Simulation summary

Within HSE06 hybrid DFT, Hf on Mg's site in MgZn7Se8 [F-43m] (an ordered alloy) is found to have a d_min(Hf–Se), q = +2 of 2.52 Å, an off-centre displacement of the Hf atom at charge +2 of 0.03 Å, a d_min(Hf–Se), q = +1 of 2.58 Å and an off-centre displacement of the Hf atom at charge +1 of 0.02 Å.